Computed values

Task: estimate the rev-vdW-DF2 result for ordered Si0.25Ge0.75 (space group R3m) ((0001)-plane biaxial strain: +3%).
Answer: E_strained − E_unstrained 18.99 meV per atom and average in-plane normal stress (+ tensile, − compressive) 4.072 GPa

Q: What does MACE-MPA-0+D3(BJ) (machine-learned potential) give for rhombohedral tungsten(IV) sulfide ([11-20]–[0001] shear strain: +4.5%)?
A: The E_strained − E_unstrained is 1.348 meV per atom and the shearing stress is 0.657 GPa.

Q: What does r2SCAN meta-GGA give for Ba2CaZn3O3S3 (space group R3) ((0001) in-plane biaxial strain of -4.5%, no out-of-plane cell relaxation)?
A: The E_strained − E_unstrained is 46.67 meV per atom and the average in-plane normal stress (+ tensile, − compressive) is -9.263 GPa.

Task: estimate the r2SCAN meta-GGA result for ScAgSSe (space group Cm) ((010)-plane biaxial strain: -2%).
Answer: E_strained − E_unstrained 6.611 meV per atom and average in-plane normal stress (+ tensile, − compressive) -2.512 GPa